Calculated properties

the reaction SiH2Cl* → SiHCl* + H* on Ru(0001) | r2SCAN+rVV10//rev-vdW-DF2 (remark: the same calculation in rev-vdW-DF2 missed its lab check) | activation energy from the adsorbed reactant: 0.26 eV
reaction MoCp(CO)(NO)* → MoCp(NO)* + CO* on Mo(321) | RPBE//rev-vdW-DF2 (remark: the barrier may be far too high, as the path may not begin at the reactant's lowest pose; only an estimate, as no saddle converged; the top lies below the separated reactants or products) | activation energy from the adsorbed reactant: 0.35 eV